Computed values

Within r²SCAN+rVV10 on rev-vdW-DF2 geometries, an ordered monolayer of the thiol C12H26S (R-SH → RS* + H*, R = dodecyl, H* on a surface anion) on alpha-phase Al2O3 with a clean exposed (0001) plane (remark: not checked against measurements; a small difference, which magnifies errors) is found to have a differential reaction energy per molecule from 2.56 to 3.41 molecules/nm² (negative = favorable) of -2.5 eV and a differential reaction energy per molecule from 3.41 to 5.11 molecules/nm² (negative = favorable) of -2.4 eV.
An ordered monolayer of the phosphonic acid C2H7O3P (R-PO(OH)2 → RPO3H* + H*, R = ethyl, H* on a surface anion) on bare monoclinic HfO2(-111) was studied in optB88-vdW on rev-vdW-DF2 geometries (remark: not checked against measurements; a small difference, which magnifies errors; at one density or more, a proton has passed between the heads, so the equation gives their average form; at one density or more, protons moved, so the layer isn't quite the equation's product), where its differential reaction energy per molecule from 2.29 to 4.58 molecules/nm² (negative = favorable) equals -2.2 eV.
Within optB88-vdW on rev-vdW-DF2 geometries, an ordered monolayer of the thiol C8H18S (R-SH → RS* + ½ H2, R = octyl) on bare Cu(100) (remark: not checked against measurements; without the metal adatoms that real thiolates bind; a small difference, which magnifies errors) is found to have a differential reaction energy per molecule from 3.94 to 4.51 molecules/nm² (negative = favorable) of -1.8 eV and a differential reaction energy per molecule from 4.51 to 5.26 molecules/nm² (negative = favorable) of -2.1 eV.
An inhibitor layer of butanethiol (bound by BuSH + OH* → C4H9S* + H2O) on amorphous SiO2 with 4.1 OH per nm² (1.45 nm² cell) was studied in rev-vdW-DF2//r²SCAN+rVV10 (remark: r2SCAN+rVV10 missed its lab check on layers' densities and losses; one patch of a glass that a learned potential made; the full layer is unfavourable at 200 °C and 100 Pa; the slab has a lower form; this layer may not form), where its reaction energy per molecule for raising the grafting density from 2.8 to 3.4 nm⁻² equals 0.65 eV and its reaction energy per molecule for raising the grafting density from 3.4 to 4.1 nm⁻² equals 1.01 eV.
An inhibitor layer of hexamethyldisilazane (bound by SiMe3(NHSiMe3) → Si2C6H18N* + ½ H2) on clean W(110) (surface cell area 1.48 nm²) was studied in RPBE//r²SCAN+rVV10 (remark: r2SCAN+rVV10 missed its lab check on layers' densities and losses; a molecule has in effect broken; its electronic state is in doubt), where its reaction energy per molecule for raising the grafting density from 2 to 2.7 nm⁻² equals 1.14 eV.